Simulation summary

tetragonal Ba2RhPt4Sb3 (P-4m2) by r2SCAN => molecular-field ordering temperature 424 K, Weiss temperature 422 K
tetragonal CsMnBi (P4/nmm) by r2SCAN => molecular-field ordering temperature 641 K, Weiss temperature -951 K, magnon bandwidth 69 meV, lowest spin-wave speed c_min 6.3 km/s
MFM-300(V(IV)) (C16H6O10V2) by r²SCAN+rVV10 => molecular-field ordering temperature 123 K, Weiss temperature 123 K, magnon bandwidth 133 meV
orthorhombic Ca2Ru2O7 (Ima2) by r2SCAN => molecular-field ordering temperature 488 K, Weiss temperature -547 K, magnon bandwidth 131 meV